[WC] CdHgSTe (space group Pmm2, orthorhombic), -0.8% equibiaxial strain in (001): elastic strain energy = 0.477 meV atom⁻¹, average in-plane stress (tensile positive) = -0.321 GPa
[DFT-PBEsol] half-Heusler NbIrGe, [111] axis strained uniaxially by -1.5%: elastic strain energy = 3.327 meV atom⁻¹, uniaxial stress (tension positive) = -3.879 GPa
[mBEEF] orthorhombic YAlO3, -1.6% equibiaxial strain in (001): elastic strain energy = 6.706 meV atom⁻¹, average in-plane stress (tensile positive) = -6.337 GPa
[DFT (LDA)] wurtz-stannite MgCu2SiS4, (010) plane strained biaxially by -3.6%, remaining dimensions unchanged: elastic strain energy = 31.83 meV atom⁻¹, average in-plane stress (tensile positive) = -8.419 GPa
[PET-MAD-S 1.6 (machine-learned potential)] zircon-type LuVO4 (space group I41/amd, tetragonal), [001] axis strained uniaxially by -1.2%: elastic strain energy = 1.510 meV atom⁻¹, uniaxial stress (tension positive) = -3.190 GPa
[DFT-PBEsol] Mg2LaHgP3 (space group P63/mmc, hexagonal), +2.4% uniaxial deformation along [11-20], cell otherwise fixed: elastic strain energy = 4.863 meV atom⁻¹, uniaxial stress (tension positive) = 2.880 GPa
[DFT-PBEsol] hexagonal diamond Si (space group P63/mmc), +3% biaxial strain in the (10-10) plane, other dimensions held: elastic strain energy = 24.66 meV atom⁻¹, average in-plane stress (tensile positive) = 6.228 GPa
[DFT (r2SCAN)] K3ZnF6 (space group P-1, triclinic), -1.5% equibiaxial strain in (001): elastic strain energy = 0.621 meV atom⁻¹, average in-plane stress (tensile positive) = -0.476 GPa